First-principles data

Formula; Space group; Case; Method; Remark; Result
ZrTi2N3; P-3m1; +1.5% uniaxial strain along [0001]; PBE; -; "electronic density of states near the Fermi level (within about 0.2 eV) 0.382 states/eV per atom; strain energy per atom 2.417 meV atom⁻¹; longitudinal stress in uniaxial tension (+) or compression (−) 5.080 GPa"
HfSiC2; R3m; +1% uniaxial strain along [1-100]; PBE; doubtful; electron effective mass 0.47 mₑ